Computed values

When Co3Ge (Pm-3m) is calculated with DFT-PBEsol, the net magnetic moment μ is 0.65 μB/atom.
When full-Heusler InCo2Cr is calculated with DFT-PBEsol, the net magnetic moment μ is 0.78 μB/atom. Experimentally, it has a saturation moment per atom of 0.275 μB (Heusler).
When full-Heusler AlFeCo2 (biaxial ε∥ = -1%, (001) plane) is calculated with DFT-HSE06, the net magnetic moment μ is 1.25 μB/atom. Experimentally, unstrained AlFeCo2 (Heusler, Fm-3m) has a saturation moment per atom of 1.3 μB (polycrystal, 4.2 K, SQUID magnetometry).
We ran DFT-r2SCAN on Ni2PtCoFe2 (P4mm) (biaxial ε∥ = -0.8%, (110) plane) and found that its net magnetic moment μ is 1.59 μB/atom.
When Al3FeTiZr (R3m) is calculated with rMS-RPBEl, the net magnetic moment μ is 0.21 μB/atom.
We ran DFT-HSE06 on Ni5Ge (Cmmm) and found that its net magnetic moment μ is 0.59 μB/atom.
We ran AM05 on Pd6VTiSc4 (C2/m) and found that its net magnetic moment μ is 0.26 μB/atom.
When DyLuO4 (Cm) is calculated with TM, the net magnetic moment μ is 0.83 μB/atom.